DFT results

MnLa2BaN4 (Cmcm, #63) by r2SCAN -> magnitude of the La quadrupole coupling constant 23.6 MHz, highest nuclear quadrupole resonance frequency of lanthanum 5.02 MHz, Vzz(Mn) 4.12 ×10²¹ V/m², Mn-site field-gradient asymmetry parameter 0.20, magnitude of the Mn quadrupole coupling constant 32.9 MHz, highest nuclear quadrupole resonance frequency of manganese 9.79 MHz
Pd9Sc2Sb (P4/mmm, #123) by r2SCAN -> magnitude of the Sb quadrupole coupling constant 33.7 MHz, highest nuclear quadrupole resonance frequency of antimony 10.1 MHz
InS2H (Pmn21, #31) by r2SCAN -> magnitude of the H quadrupole coupling constant 0.108 MHz, highest nuclear quadrupole resonance frequency of hydrogen 0.082 MHz
Zn4CoBa2 (I4/mmm, #139) by r2SCAN -> magnitude of the Co quadrupole coupling constant 65.1 MHz, highest nuclear quadrupole resonance frequency of cobalt 13.9 MHz
SrScAs (I4/mmm) by r²SCAN+rVV10 -> magnitude of the Sc quadrupole coupling constant 19.3 MHz, highest nuclear quadrupole resonance frequency of scandium 3.85 MHz, Vzz(As) -0.15 ×10²¹ V/m², As-site field-gradient asymmetry parameter 0.00, magnitude of the As quadrupole coupling constant 1.10 MHz, highest nuclear quadrupole resonance frequency of arsenic 0.551 MHz
MgNaAsO4 (Pnma, #62) by r2SCAN -> magnitude of the Mg quadrupole coupling constant 6.75 MHz, highest nuclear quadrupole resonance frequency of magnesium 1.91 MHz, Vzz(As) -2.63 ×10²¹ V/m², As-site field-gradient asymmetry parameter 0.52, magnitude of the As quadrupole coupling constant 19.8 MHz, highest nuclear quadrupole resonance frequency of arsenic 10.3 MHz
ZnRhNiNb (I-4m2, #119) by r2SCAN -> magnitude of the Zn quadrupole coupling constant 2.57 MHz, highest nuclear quadrupole resonance frequency of zinc 0.771 MHz
Zn2Pd9Sb (P4/mmm, #123) by r2SCAN -> magnitude of the Sb quadrupole coupling constant 15.9 MHz, highest nuclear quadrupole resonance frequency of antimony 4.77 MHz
Rh9LaSr2 (R-3m, #166) by r2SCAN -> magnitude of the La quadrupole coupling constant 48.2 MHz, highest nuclear quadrupole resonance frequency of lanthanum 10.3 MHz
BiGeTeO6 (P-31c, #163) by r2SCAN -> magnitude of the O quadrupole coupling constant 6.09 MHz, highest nuclear quadrupole resonance frequency of oxygen 1.78 MHz
Rb2MnPo2S6 (P63/mcm) by r²SCAN+rVV10 -> magnitude of the S quadrupole coupling constant 13.9 MHz, highest nuclear quadrupole resonance frequency of sulfur 6.95 MHz
ZnSrAsCl (R-3m, #166) by r²SCAN+rVV10 -> magnitude of the Zn quadrupole coupling constant 0.053 MHz, highest nuclear quadrupole resonance frequency of zinc 0.016 MHz, Vzz(As) -4.46 ×10²¹ V/m², As-site field-gradient asymmetry parameter 0.00, magnitude of the As quadrupole coupling constant 33.5 MHz, highest nuclear quadrupole resonance frequency of arsenic 16.8 MHz
InAuY4O (Cmcm, #63) by r2SCAN -> magnitude of the O quadrupole coupling constant 1.62 MHz, highest nuclear quadrupole resonance frequency of oxygen 0.486 MHz
ordered Sr0.5Ca0.5Te (P63/mmc, #194) by r²SCAN+rVV10 -> magnitude of the Ca quadrupole coupling constant 0.116 MHz, highest nuclear quadrupole resonance frequency of calcium 0.025 MHz, Vzz(Te) -1.47 ×10²¹ V/m², Te-site field-gradient asymmetry parameter 0.00
Sc4NiBi2 (I4/mcm) by r2SCAN -> magnitude of the Ni quadrupole coupling constant 20.6 MHz, highest nuclear quadrupole resonance frequency of nickel 10.3 MHz, Vzz(Bi) 21.2 ×10²¹ V/m², Bi-site field-gradient asymmetry parameter 0.06, magnitude of the Bi quadrupole coupling constant 217 MHz, highest nuclear quadrupole resonance frequency of bismuth 36.1 MHz
La4GeAsN (Cmcm, #63) by r²SCAN+rVV10 -> magnitude of the As quadrupole coupling constant 44.4 MHz, highest nuclear quadrupole resonance frequency of arsenic 23.3 MHz, Vzz(N) 3.76 ×10²¹ V/m², N-site field-gradient asymmetry parameter 0.02, magnitude of the N quadrupole coupling constant 1.86 MHz, highest nuclear quadrupole resonance frequency of nitrogen 1.40 MHz
BaAl2Sb2 (R-3m) by r²SCAN+rVV10 -> magnitude of the Al quadrupole coupling constant 9.29 MHz, highest nuclear quadrupole resonance frequency of aluminum 2.79 MHz, Vzz(Sb) -11.9 ×10²¹ V/m², Sb-site field-gradient asymmetry parameter 0.00, magnitude of the Sb quadrupole coupling constant 156 MHz, highest nuclear quadrupole resonance frequency of antimony 46.7 MHz
Cu2Pd3Ba (P6/mmm, #191) by r2SCAN -> magnitude of the Pd quadrupole coupling constant 171 MHz, highest nuclear quadrupole resonance frequency of palladium 50.1 MHz, Vzz(Cu) -5.50 ×10²¹ V/m², Cu-site field-gradient asymmetry parameter 0.00, magnitude of the Cu quadrupole coupling constant 29.2 MHz, highest nuclear quadrupole resonance frequency of copper 14.6 MHz
AuRhNbTi (P4mm, #99) by r2SCAN -> magnitude of the Nb quadrupole coupling constant 6.53 MHz, highest nuclear quadrupole resonance frequency of niobium 1.09 MHz, Vzz(Rh) 3.61 ×10²¹ V/m², Rh-site field-gradient asymmetry parameter 0.00
C3H5CuN4S (P21/c, #14) by r²SCAN+rVV10 -> magnitude of the S quadrupole coupling constant 35.3 MHz, highest nuclear quadrupole resonance frequency of sulfur 19.5 MHz
LaCuIn2 (I4/mmm) by r2SCAN -> magnitude of the Cu quadrupole coupling constant 2.89 MHz, highest nuclear quadrupole resonance frequency of copper 1.44 MHz
LaOSe (Cmce, #64) by r2SCAN -> magnitude of the O quadrupole coupling constant 0.450 MHz, highest nuclear quadrupole resonance frequency of oxygen 0.121 MHz, Vzz(Se) 53.7 ×10²¹ V/m², Se-site field-gradient asymmetry parameter 0.02
La2YGaN (P4/mmm) by r2SCAN -> magnitude of the N quadrupole coupling constant 0.457 MHz, highest nuclear quadrupole resonance frequency of nitrogen 0.342 MHz
Pt3MnNb2 (Cmmm, #65) by r2SCAN -> magnitude of the Mn quadrupole coupling constant 2.24 MHz, highest nuclear quadrupole resonance frequency of manganese 0.667 MHz
Pt9La2Ba (R-3m, #166) by r2SCAN -> magnitude of the La quadrupole coupling constant 16.1 MHz, highest nuclear quadrupole resonance frequency of lanthanum 3.46 MHz
RbMgHgBr5 (C2/c) by r²SCAN+rVV10 -> magnitude of the Mg quadrupole coupling constant 4.71 MHz, highest nuclear quadrupole resonance frequency of magnesium 1.25 MHz
Bi2In2Cs (I4/mmm, #139) by r²SCAN+rVV10 -> magnitude of the In quadrupole coupling constant 53.2 MHz, highest nuclear quadrupole resonance frequency of indium 8.86 MHz, Vzz(Bi) -5.20 ×10²¹ V/m², Bi-site field-gradient asymmetry parameter 0.00, magnitude of the Bi quadrupole coupling constant 53.1 MHz, highest nuclear quadrupole resonance frequency of bismuth 8.85 MHz
BiCrTeO6 (P-31c) by r²SCAN+U -> magnitude of the Cr quadrupole coupling constant 3.16 MHz, highest nuclear quadrupole resonance frequency of chromium 1.58 MHz, Vzz(Te) 3.82 ×10²¹ V/m², Te-site field-gradient asymmetry parameter 0.03, Vzz(O) 9.89 ×10²¹ V/m², O-site field-gradient asymmetry parameter 0.86
CsCuHg2Cl8 (P-1) by r²SCAN+rVV10 -> magnitude of the Cu quadrupole coupling constant 79.3 MHz, highest nuclear quadrupole resonance frequency of copper 39.6 MHz
CeCoGeH (P4/nmm) by r2SCAN -> magnitude of the Ge quadrupole coupling constant 20.6 MHz, highest nuclear quadrupole resonance frequency of germanium 3.42 MHz, Vzz(H) -0.07 ×10²¹ V/m², H-site field-gradient asymmetry parameter 0.27, magnitude of the H quadrupole coupling constant 0.0047 MHz, highest nuclear quadrupole resonance frequency of hydrogen 0.0039 MHz
InBeLiBr4 (P21/m, #11) by r²SCAN+rVV10 -> magnitude of the Be quadrupole coupling constant 0.078 MHz, highest nuclear quadrupole resonance frequency of beryllium 0.044 MHz, Vzz(In) -2.05 ×10²¹ V/m², In-site field-gradient asymmetry parameter 0.40, magnitude of the In quadrupole coupling constant 38.2 MHz, highest nuclear quadrupole resonance frequency of indium 6.29 MHz
CdRb2GeI6 (R-3, #148) by r²SCAN+rVV10 -> magnitude of the I quadrupole coupling constant 704 MHz, highest nuclear quadrupole resonance frequency of iodine 211 MHz